SnGe2SeTe2 (No. 156), neutral vacancy on the Te sublattice (6-fold site), 24-atom simulation cell / HSE06 / calculated largest gap near EF 0.526 eV / calculated energy gap between occupied and unoccupied states 0.526 eV
In2AlGaP3As (No. 38), neutral antisite P on the As sublattice, 32-atom simulation cell / HSE06 / calculated largest gap near EF 1.622 eV / calculated energy gap between occupied and unoccupied states 1.622 eV